Computed values

rhombohedral Bi, V(Bi)[0], 32 atoms/cell / PBE / N(E) within ~0.4 eV of EF: 0.390 states/eV per atom
2H-TaSe₂ / r2SCAN (remark: doubtful) / N(E) within ~0.4 eV of EF: 0.623 states/eV per atom
RhZr₂ (I4/mcm, no. 140) / PBEsol / N(E) within ~0.4 eV of EF: 1.243 states/eV per atom
TaTiSi₄ (F222, no. 22), Al(Si) (14-fold site), 1-in-24 replacement / PBEsol (remark: doubtful: the average over energy may be far from the value at the Fermi level itself, and can even change the other way) / N(E) within ~0.4 eV of EF: 0.267 states/eV per atom
CdMn₂Si (P4/mmm, no. 123) / PBEsol / N(E) within ~0.4 eV of EF: 0.637 states/eV per atom / spin polarization near the Fermi level: -40.73 % / largest atomic spin magnetic moment: 2.246 μ_B
Si₄C₃Ge (Pm, no. 6), Ga(Si) (next to 4 C), 1-in-16 replacement / PW91 / N(E) within ~0.4 eV of EF: 0.075 states/eV per atom
Co₂Fe₅ (Fmmm, no. 69), Pt(Co), 12.5% Pt doping, in-plane biaxial strain of +1.2%, (001) orientation (pseudocubic {110}) / PBE / N(E) within ~0.4 eV of EF: 0.949 states/eV per atom / spin polarization near the Fermi level: -25.73 % / net spin magnetization integrated over the cell: 62.78 μ_B / largest atomic spin magnetic moment: 2.679 μ_B
PbSi₂C₂Sn (Cm, no. 8) / PBE (remark: doubtful) / N(E) within ~0.4 eV of EF: 0.186 states/eV per atom